DFT results

DFT (r2SCAN) predicts that Ca2VO3(AsO4) [Cm] has an elastic tensor component C46 of 17.0 GPa.
DFT (r2SCAN) predicts that V2Pd5Pt4 [P2/m] has a formation enthalpy of -0.3 eV/atom.
DFT (r2SCAN) gives SrAu10In2 [Fmmm] an interband ε2 averaged over 800–2500 nm of 56.
r²SCAN+rVV10 gives SrSb2O4 [C2/m] an elastic tensor component C11 of 45.0 GPa, an elastic tensor component C12 of 13.1 GPa, an elastic tensor component C13 of 5.8 GPa, an elastic tensor component C22 of 141 GPa, an elastic tensor component C23 of 18.4 GPa and an elastic tensor component C33 of 26.8 GPa.
r²SCAN+rVV10 gives CdSe [R3m] a band-gap shift per unit pressure of 41.5 meV/GPa, a calculated band gap volume deformation potential of -2.24 eV, a calculated dE_g^dir/d ln V of -2.24 eV and a bulk modulus (K) of 54.0 GPa. In experiments on CdSe (P63mc), the pressure slope of the gap is 50 meV/GPa and the bulk modulus is 53.2 GPa (ultrasonics).
r²SCAN shifted to the HSE06 gap predicts that CsKZnSn [P21/m] has a calculated absorption onset relative to the band gap of 0.90 eV, a photon energy at which the direct absorption coefficient reaches 10 μm⁻¹ of 1.75 eV, a 589 nm absorption coefficient due to k-conserving transitions of 33 per μm and an ideal solar cell efficiency η (thickness L = 0.5 μm, direct absorption) of 7.1 %.
DFT (r2SCAN) gives CsSr2Nb3O10 [P4/mmm] a 5p orbital population per Cs atom (occupied states) of 6.0, an occupied Cs 5p band center relative to the valence band maximum of -6.32 eV, a 4d orbital population per Nb atom (occupied states) of 2.6, an occupied Nb 4d band center relative to the valence band maximum of -3.51 eV, a 2p orbital population per O atom (occupied states) of 5.0 and an occupied O 2p band center relative to the valence band maximum of -2.10 eV.
r²SCAN+rVV10 gives LiHgSBr [Pmma] an in-plane electron effective mass of 0.47 m_0, an electron density-of-states effective mass of 0.41 m_0, a conduction band effective density of states Nc at 300 K of 6.5e+18 per cm³, an energy difference between the first and second conduction bands of 0.62 eV, a hole mass of 2.2 m_0 and an in-plane hole effective mass m*h,∥ of 1.8 m_0.
DFT (r2SCAN) predicts that Sr2HfPd3Sb4 [P-4m2] has an absolute value of eQV_zz/h at the hafnium nucleus of 372 MHz and a highest nuclear quadrupole resonance frequency of hafnium of 79.7 MHz.
DFT (r2SCAN) predicts that SrAuGa [Imm2] has an electronic DOS at the Fermi energy of 0.49 per eV per atom.
r²SCAN+rVV10 predicts that MnSbSe2 [P2_1/m] has a plasma frequency of 1.51 eV, a r.m.s. Fermi speed of 2.56 ×10⁵ m/s, a product of resistivity and mean free path of 62.3 ×10⁻¹⁶ Ω m², a minimum plasma frequency of 0.92 eV, a largest intraband plasma frequency of 2.03 eV and a ρλ product along the best axis of 42.1 ×10⁻¹⁶ Ω m².
DFT (r2SCAN) gives Ba2Cr3As2O2 [I4/mmm] a Ba 5d partial density of states at the Fermi level per eV per Ba atom of 0.096, a Cr 3d partial density of states at the Fermi level per eV per Cr atom of 0.74, an As 4s partial density of states at the Fermi level per eV per As atom of 0.020, an As 4p partial density of states at the Fermi level per eV per As atom of 0.47 and an O 2p partial density of states at the Fermi level per eV per O atom of 0.017.
DFT (r2SCAN) gives LiLaZn2H8 [P-3] an effective mass of electrons of 1.40 m_0.
DFT (r2SCAN) predicts that Hf2ZrTaN [P4/mmm] has an unscreened plasma energy of the conduction electrons of 4.56 eV, a smallest principal Drude plasma energy ħω_p of 4.46 eV, an energy of the lowest-lying plasmon of 19.50 eV, a negative of the ratio of the real to the imaginary part of the permittivity at 633 nm of 0.06, a fraction of incident sunlight absorbed by an opaque specimen of 43 % and a T_vis of a 10 nm film of 24 %.
r²SCAN+rVV10 gives PbTe3 [P4/nmm] a K0 of 48 GPa.
hybrid DFT (HSE06) gives TiV2O4 [Fd-3m] a calculated bandgap of 2.1 eV.
r²SCAN+rVV10 predicts that Tl2Te2Se3 [C2/m] has an optical reflectivity R at 450 nm of 38 %, an optical reflectivity R at 550 nm of 35 %, an optical reflectivity R at 633 nm of 35 % and an optical reflectivity R at 650 nm of 35 %.
r²SCAN+rVV10 gives K2TeS4 [C2/m] a zz component of the S electric-field-gradient tensor in its principal axis system of 23.0 ×10²¹ V/m², an EFG asymmetry parameter η at the S site of 0.67, an absolute value of eQV_zz/h at the sulfur nucleus of 38.6 MHz and a highest nuclear quadrupole resonance frequency of sulfur of 20.7 MHz.
DFT (r2SCAN) gives Ta4WIr5 [P4/mmm] a Ta 5d partial density of states at the Fermi level per eV per Ta atom of 0.85, a W 5d partial density of states at the Fermi level per eV per W atom of 0.71 and an Ir 5d partial density of states at the Fermi level per eV per Ir atom of 0.36.
DFT (r2SCAN) predicts that PdPt3Ga4 [R3] has a K0 of 178 GPa.
DFT (r2SCAN) gives Hf4ZnGa3 [Pmm2] a shortest Zn–Ga bond length of 2.48 Å, a closest Ga–Ga contact distance of 2.49 Å, a shortest Hf–Ga bond length of 2.77 Å and a shortest Hf–Zn bond length of 2.78 Å.
DFT (r2SCAN) gives CrFeRh2 [I4/mmm] (remark: metallic, and in good metals electrons carry most of the heat) a K/G of 1.82, a vl of 6.02 km/s, a S-wave velocity VS of 3.39 km/s, a mean sound speed of 3.77 km/s, a Debye temperature TD of 475 K and a minimal lattice thermal conductivity (k_min) of 1.3 W m⁻¹ K⁻¹.
DFT (r2SCAN) predicts that RuRh6Zn [P4/mmm] has a formation enthalpy of -0.1 eV/atom.
r²SCAN shifted to the HSE06 gap predicts that Rb2CuFe(CN)6 [I4/mmm] has an index of refraction at 589 nm for light polarized perpendicular to the c-axis of 1.72 and a refractive index for 589 nm light polarised parallel to the c-axis of 1.68.